DFT results

| compound | symmetry | method | result |
|---|---|---|---|
| Li2Mo3N2S4 | Cm | r2SCAN+rVV10 | volume 14 Å³ per atom |
| NaMnCrO4 | P21/m | r2SCAN+rVV10 | bulk modulus 94 GPa |